Computed values

Calculations on KNaLiTlF6 (P21) with DFT-r2SCAN yield a density of 4.35 g/cm³, an energy above competing phases of 50 meV/atom and a cohesive energy of 3.72 eV/atom.
Calculations on Cd3TeS2 (Fdd2, #43) with r²SCAN+rVV10 yield a density of 5.25 g/cm³, an energy above competing phases of 23 meV/atom and a cohesive energy of 2.78 eV/atom.